* TbMo6S8 [R-3, #148]: r2SCAN rigidity modulus 48.1 GPa, Young modulus 124 GPa, lateral contraction ratio ν 0.29, calculated density 6.03 g/cc, modulus of hydrostatic compression 91.2 GPa, universal anisotropy index (5G_V/G_R + K_V/K_R − 6) 1.1
* CsCu3Sc2S5 [Cmcm]: HSE06 computed direct band gap 2.14 eV, computed band gap including spin-orbit coupling 2.14 eV
* Rb2LiNpS4 [P2/m, #10]: r2SCAN+rVV10 volume per atom 25.7 Å³ per atom
* IrCu7Zn4 [P-1]: r2SCAN computed band gap including spin-orbit coupling 0.00 eV